With ωB97M-V//r²SCAN+rVV10, we obtain for the reaction Ga* + 3 F* + 2 PMe3(g) → Ga vacancy + GaF3(PMe3)2(g) at a top Ga atom (originally bonded to 5 F) on non-crystalline GaF3 (in-plane supercell area: 1.39 nm2) (remark: not checked against measurements; one site of one small amorphous model) an overall reaction energy, normalised to the number of atoms removed of 0.60 eV.